First-principles data

- amorphous oxide with a metal composition of In:Ga:Zn = 5:1:6, O atom (bonded to 1 In and 3 Zn; 3.83 Å from the defect) at an O vacancy holding one H (charge -1; as H on metal; the missing O was bonded to 1 In and 2 Zn; nearest metals Zn at 1.9 Å, Zn at 2.0 Å, In at 2.4 Å, In at 2.7 Å and Zn at 2.8 Å): DFT (r2SCAN) (remark: such values missed their lab check; a learned potential made the glass; metals trap two of the electrons, and in HSE06 such forms are almost never as stable as charge +1) NQCC C_Q for ¹⁷O -1.74 MHz, EFG asymmetry parameter η 0.52
- bare Ge(100), with buckled dimers (p(2×2)), C atom (in CH3; bonded to 3 H, and to Ge of the surface) of the adsorbed product of the step AlMe2(OiPr) → AlMe(OiPr)* + Me*, coverage 0.78 per nm²: PBEsol ΔSCF on r²SCAN+rVV10 geometries (remark: not checked against measurements; the product may have lower forms) C 1s XPS chemical shift vs. gas-phase DMAI (its C bonded to 3 H and Al) -1.04 eV
- O vacancy decorated with 2 F atoms near the (001) interface of monoclinic HfO2 on amorphous SiO2, 6.2 Å into the a-SiO2 from interface 1: HISS (remark: one site in one model; includes a wider rearrangement of the stack; not checked against measurements) passivation reaction energy (negative if exothermic) exchanging atoms with F2 molecules (Fermi level at mid-gap of monoclinic HfO2) -7.04 eV, passivation reaction energy (negative if exothermic) from 2 HF, releasing H2 (Fermi level at mid-gap of monoclinic HfO2) -0.96 eV
- the gas-phase dissociation Co(acac)(CO)⁻ → Co(CO) + acac⁻, acac: acetylacetonato: ωB97M-V//ωB97X-D3(BJ) (remark: not checked against measurements; the double hybrid and the other functionals disagree; spin-contaminated) reaction energy for dissociation at 0 K 2.38 eV
- α-cristobalite SiO2(101) with a surface NH2 density of 4.9 nm⁻², etch step (*O)3Si(NH2) + HF(g) → (*O)2SiF(NH2) + *OH (HF breaking the Si-O back bond), cell area 1.63 nm²: r²SCAN+rVV10 (remark: this method missed its lab check on barriers; a higher saddle may lie on the way; the saddle covers only a later part of the step; the surface is metastable, as it has a lower form) E_act (adsorbed reactants → TS) 1.42 eV, ΔETS vs. isolated reactants 0.71 eV
- stepped W(110) surface with a single Bi adatom at a close-packed step: r²SCAN+rVV10 (remark: this method missed its lab check on metal adatoms; the slab's magnetism may be an artefact) adsorption energy at the step foot, relative to the free atom (negative = bound) -4.872 eV
- ZnSe, selenium monovacancy (V_Se), q = +2, defect density 1×10²⁰ cm⁻³, RTA at 300 K, without phonon-carrier scattering: HSE06 (partly with r²SCAN force constants) + T-matrix and Boltzmann transport (remark: the same calculation in r2SCAN missed its lab check on dopants that give free carriers; the defect's scattering is probably a little low; a lower structure may have been missed; this charge state may not be the stable one) phonon frequency at 50% thermal conductivity accumulation 1.1 THz, cutoff phonon mean free path for 50% accumulation of κ_lat 100 nm
- reconstructed bare m-HfO2 (001), with O swapped for 2 F at 5.7 nm⁻², recoil ejection of HfF4 from the surface, 11.91 eV recoil along the outward surface normal applied to HfF4 as a unit, bridging ligands included, 3 Hf-O and 3 F-Hf surface bonds, Hf 1.69 Å beneath the topmost atom, 1.06 nm² supercell, T = 0 K, single MD trajectory: r²SCAN molecular dynamics (remark: may be off, as the trajectory didn't conserve energy well) normal translational energy of HfF4 at t = 20.04 fs 9.55 eV, normal translational energy of HfF4 at t = 38.04 fs 7.14 eV, normal translational energy of HfF4 at t = 62.04 fs 4.85 eV, normal translational energy of HfF4 at t = 89.04 fs 3.25 eV, normal translational energy of HfF4 at t = 123.65 fs 2.44 eV, normal translational energy of HfF4 at t = 164.52 fs 1.85 eV
- In2S3 bilayer (α-In2Se3 type) with the upper layer fourfold side up on the lower layer fourfold side down, sliding from AbBcA BaCcB to AbBcA CbAaC, registry given bottom first, anions in caps: optB86b-vdW (remark: not checked against measurements; a layer's own planes slip at some shifts, so it may keep its form only by symmetry; this method probably binds layers somewhat too strongly) energy per unit area required to separate the layers 19.88 meV/Å²
- tetragonal SrTiO3(001) with TiO2 termination, initially bare, after uptake of 7.4 HCl/nm², removal of one surface atom as TiCl4(g), 1.21 nm² supercell: rev-vdW-DF2//r²SCAN+rVV10 (remark: not checked against measurements; a rebuilt layer, which a real surface needn't reach; an upper bound) removal energy of the most easily removed site found, with surface species providing any ligands 4.63 eV
- Ru (P63/mmc), randomly distributed substitutional Sn on Ru sites, concentration of 6.2 per 100 host sites: DFT (PBEsol) electronic density of states at the Fermi energy, N(EF) 0.82 states/(eV atom)
- O vacancy with added H and F near the interface of SiO2 on the polar faces of 4H-SiC, 0.9 Å inside the amorphous SiO2 layer from interface 1, which it forms with the Si face ((0001)) of 4H-SiC: DFT (r2SCAN) (remark: one site in one model; its depth differs with its charge; the same calculation in HSE06 missed its lab check) E(+2/0) − EV in terms of the 4H-SiC valence band edge 0.79 eV
- amorphous SiBCN with 8% H (modelled as Si28B24N54C8H10), reaction B-N + HBr → B-Br + H-N of one molecule with one B-N bond, lowest found in a search over such bonds: PBE0-D3(BJ) on r²SCAN+rVV10 geometries (remark: the same calculation in r2SCAN+rVV10 missed its lab check on reaction energies; the glass is a bond-switching model; this glass's gap and easiest reactions may be those of defects; the attacked bond doesn't fully break) energy change on reaction, starting from the free gas and the gas-free glass (negative when favoured) -2.14 eV
- Si vacancy near the Al2O3/Si(001) interface, 1.8 Å into the Si from interface 2, the lower (001) face of Si against Al2O3, at a site bonded to 4 Si, Fermi level at the VBM of Si, against Si: HISS (remark: one site in one model; the defect moves or rebonds away from this site; includes a wider rearrangement of the stack; not checked against measurements) defect formation energy E_f for q = 0 1.89 eV
- cation-codoped polar orthorhombic Hf0.5Zr0.5O2 containing Y (9.38% of cation sites) and V (9.38% of cation sites), zero stress, one Hf13Zr13Y3V3O64 special quasirandom structure (SQS): r²SCAN+rVV10 (remark: not checked against measurements; the polar phase is strongly distorted; uncertain, as one strain is very soft) BH 147 GPa, arithmetic mean of the Voigt and Reuss shear moduli 48 GPa
- ZrHfO4 (P-1), Cu dopant on a Zr site, chemically ordered alloy: hybrid DFT (HSE06) (remark: this charge state isn't settled) Cu–O nearest-neighbour bond length for charge +3 1.77 Å, displacement of Cu from the lattice site in charge state +3 0.92 Å
- amorphous In-Ga-Zn oxide (In:Ga:Zn = 1:1:2), O atom (bonded to 1 In, 1 Ga and 1 Zn; 2.85 Å from the defect) at an O vacancy holding two H (charge 0; as two H on metals; the missing O was bonded to 1 Ga and 2 Zn; nearest metals Ga at 1.9 Å, Zn at 1.9 Å, Zn at 2.1 Å, Zn at 3.1 Å and Ga at 3.3 Å): DFT (r2SCAN) (remark: not checked against measurements; a learned potential made the glass; with the core hole its sign may differ) initial-state chemical shift of the O 1s binding energy from its mean in the defect-free film -0.03 eV, initial-state oxygen 1s core-electron binding energy minus that of the same atom without the defect 0.01 eV
- substitutional In on an Hf site near the amorphous HfO2/amorphous InGaZnO4 interface, a-HfO2 side, 0.4 Å from interface 1, site with 6 O nearest neighbors: hybrid DFT (HSE06) (remark: one site in one model; a metastable level; not converged with the cell's size; this method missed its lab check; includes rebonding) vertical trap level ET − EV(a-InGaZnO4) for charge 0 → -1 2.81 eV, relaxation energy after the vertical transition from charge 0 to -1 1.66 eV, total mass-weighted displacement, 0/-1 11.1 amu^½ Å
- C substituting for O, with H added, near the a-SiO2/a-InGaZnO4 interface, 2.5 Å into the a-InGaZnO4 from interface 2: DFT (r2SCAN) (remark: one site in one model; a metastable level in HSE06; the glass itself may hold the carrier; includes a wider rearrangement of the stack; an unsure charge correction; the same calculation in HSE06 missed its lab check) E(+4/+3) − EV, with EV of amorphous InGaZnO4 0.96 eV
- melt-quenched amorphous InGaZnO4 (quench rate 3 K/ps), Zn atom (bonded to 4 O; 3.70 Å from the defect) at an O vacancy holding two H (charge +2; as one H on metal and a hydroxyl; the missing O was bonded to 2 In and 2 Zn; nearest metals In at 2.1 Å, In at 2.1 Å, Zn at 2.2 Å, Zn at 2.5 Å and Ga at 3.4 Å): LAK on r²SCAN geometries (remark: such values missed their lab check; a learned potential made the glass) C_Q(⁶⁷Zn) -26.1 MHz
- 3C-SiC (F-43m), Cr on C's site, charge +2, 2 unpaired electrons, Cr relaxed off the site, like an interstitial beside a vacancy: DFT (PBEsol) (remark: from a small supercell, whose images affect the defect strongly; the force constants are rough; sensitive to a small gap between the defect's levels) longitudinal spring constant between chromium and its 7th nearest silicon atom among the neighbors of its relaxed and initial positions -0.9 eV/Å²
- amorphous ternary oxide containing indium and zinc in a mole ratio of 1 to 2, Zn atom (neighbours O at 1.93, 2.00 and 2.11 Å; H at 1.59 Å; nearest metal Zn at 2.68 Å; 1.59 Å from the defect) at interstitial H (charge -1; as H on metal; nearest metals Zn at 1.6 Å, Zn at 1.9 Å, In at 2.2 Å, Zn at 3.0 Å and In at 3.4 Å): HSE06 on r²SCAN geometries (remark: such values missed their lab check; a learned potential made the glass; usually not the lowest form at this charge; the sign means little, as η is near 1) C_Q(⁶⁷Zn) 25.5 MHz, EFG asymmetry parameter η 0.98
- amorphous ternary oxide containing indium and zinc in a mole ratio of 1 to 1, O atom (bonded to 3 In and 1 Zn; 2.79 Å from the defect) at an O vacancy (charge 0; the missing O was bonded to 4 In; nearest metals In at 1.4 Å, In at 2.0 Å, In at 2.4 Å, In at 2.5 Å and Zn at 3.3 Å): LAK on r²SCAN geometries (remark: such values missed their lab check; a learned potential made the glass) NQCC C_Q for ¹⁷O 2.89 MHz
- PH3 on the bare surface of amorphous Al2O3, undissociated, 0.90 molecules/nm²: ωB97M-V//r²SCAN+rVV10 (remark: not checked against measurements; one small patch, and a learned potential made the glass) adsorption energy E_ads (negative = exothermic) -0.80 eV